First-principles data

CoCuNi (P3m1, #156) was studied in DFT-PBEsol, where its formation energy per atom equals 0.06 eV per atom.